fluorite-type strontium dichloride [Fm-3m, cubic] | r²SCAN+rVV10 | elastic modulus c11: 77.3 GPa | elastic modulus c12: 21.1 GPa | elastic modulus c44: 10.4 GPa; vs experimental value: C11 68 GPa (fluorite, single crystal, 300 K, ultrasonic), C12 16.4 GPa, C44 9.45 GPa (fluorite, single crystal, 300 K, ultrasonic)
TaNbAs4 (tantalum niobium arsenide) [Cm, monoclinic] | r²SCAN | elastic modulus c46: 17.0 GPa
CuMg31O32 (copper magnesium oxide) [Pm-3m, cubic] | r²SCAN | elastic modulus c11: 253 GPa | elastic modulus c12: 118 GPa | elastic modulus c44: 153 GPa
Nd2NiO4 (neodymium nickel oxide) [I4/mmm, tetragonal] | r²SCAN+U | elastic modulus c11: 327 GPa | elastic modulus c12: 56.6 GPa | elastic modulus c13: 109 GPa | elastic modulus c33: 328 GPa | elastic modulus c44: 70.6 GPa | elastic modulus c66: 56.9 GPa
beta-dirubidium carbonate | r²SCAN (remark: elastically unstable) | elastic modulus c44: 19.4 GPa | elastic modulus c55: 5.5 GPa | elastic modulus c66: -9.0 GPa
MgIrGe (magnesium iridium germanide) [Pnma, orthorhombic] | r²SCAN | elastic modulus c11: 208 GPa | elastic modulus c12: 66.7 GPa | elastic modulus c13: 105 GPa | elastic modulus c22: 243 GPa | elastic modulus c23: 137 GPa | elastic modulus c33: 255 GPa
Ca2AuP2 [C2/m] | r²SCAN | elastic modulus c46: -6.0 GPa
intermetallic Sc12Mg3Zr [P4/mmm, tetragonal] | r²SCAN | elastic modulus c11: 76.9 GPa | elastic modulus c12: 41.8 GPa | elastic modulus c13: 43.1 GPa | elastic modulus c33: 77.8 GPa | elastic modulus c44: 47.0 GPa | elastic modulus c66: 45.2 GPa
Ba2Sr5Sb3O2 [I4/mmm, tetragonal] | r²SCAN+rVV10 | elastic modulus c11: 82.0 GPa | elastic modulus c12: 34.7 GPa | elastic modulus c13: 27.7 GPa | elastic modulus c33: 56.6 GPa | elastic modulus c44: 22.0 GPa | elastic modulus c66: 39.5 GPa
intermetallic Y3ZrIr4 [P4/mmm, tetragonal] | r²SCAN | elastic modulus c11: 197 GPa | elastic modulus c12: 119 GPa | elastic modulus c13: 127 GPa | elastic modulus c33: 222 GPa | elastic modulus c44: 57.9 GPa | elastic modulus c66: 54.9 GPa
La2RhAu [Amm2] | r²SCAN | elastic modulus c44: 19.7 GPa | elastic modulus c55: 31.5 GPa | elastic modulus c66: 21.8 GPa
intermetallic La3Ni3Zn [Cmcm, orthorhombic] | r²SCAN | elastic modulus c44: 21.3 GPa | elastic modulus c55: 0.6 GPa | elastic modulus c66: 12.7 GPa